Calculated properties

- MgZnO2 [P3m1], +1.5% biaxial strain in the (11-20) plane: revPBE calculated VBM–CBM gap 1.76 eV [measured: Mg0.5Zn0.5O (alloy): band gap 4.5 eV (film, metastable solid solution)]
- BiGa3GeTe7 [P3m1], under biaxial strain of +0.75% in the (0001) plane: r²SCAN+rVV10 calculated VBM–CBM gap 0.00 eV
- Cd2TeS [P4/mmm]: LDA calculated VBM–CBM gap 0.00 eV
- Ta3AlC2 [P63/mmc]: WC calculated VBM–CBM gap 0.00 eV